DFT (PBEsol) predicts that wurtzite zinc monoxide (No. 186) (at 2 GPa) (remark: doubtful) has an average high-frequency dielectric constant of 5.622. When ZnO (wurtzite, P63mc) at ambient pressure is measured, the electronic permittivity is 3.75.

r2SCAN meta-GGA predicts that LaSc2S4Br (P4/mmm) (+4.5% shear strain between [001] and [100]) (remark: doubtful) has an average high-frequency dielectric constant of 5.314 and a direction-averaged n(0) of 2.305.

DFT (PBEsol) predicts that zinc monoselenide (No. 216) (on the lattice of ZnS) has an average high-frequency dielectric constant of 7.169, a direction-averaged n(0) of 2.677 and a ne − no of 0.000. Measurements on unstrained ZnSe (cubic, F-43m) find an electronic permittivity of 5.9 and a refractive index of 2.6 (single crystal, at 633 nm).

PBE+D3(BJ) gives SnSSe (No. 10) (+1% uniaxial strain along [001]) (remark: doubtful) an average high-frequency dielectric constant of 10.33 and a direction-averaged n(0) of 3.214.